Calculations on the Mg-doped (11-22)[1-100] symmetric tilt GB in hcp Ru (Ru substitutional site, 1.2 Å off the boundary plane, 1 solute/0.95 nm²) with DFT-r2SCAN (remark: this method missed its lab check) yield an impurity segregation energy with respect to the substitutional position in bulk Ru (negative = attractive) of -0.21 eV.